Computed values

HSE06 hybrid DFT gives interstitial H in amorphous InGaZnO4 of low density (4.75 g/cm³) (168-atom sample no. 5) (remark: a learned potential made the glass; not checked against measurements; the RPA puts such levels lower in energy) a transition level below conduction band (+1/-1, between each charge's most stable site, counting only the hydride at -1) of -0.44 eV and a transition level below conduction band (+1/-1, between each charge's most stable site) of -0.30 eV.